DFT results

compound, system, theory, remark, change in the cell's dipole moment on adsorption (positive if its positive end points outward) [e Å], zero-point correction to the adsorption energy [eV], "harmonic entropy of adsorption (250 °C, 1 bar) [J/(mol K)]"
"methylated amorphous SiO2 (a model of SiOCH), with 2.8 Si-CH3 and 1.4 OH per nm²", "pivalic acid adsorbed, 1.45 nm² cell", r2SCAN+rVV10, one patch of a glass that a learned potential made; the slab may have a lower form, 0.10, 0.05, -182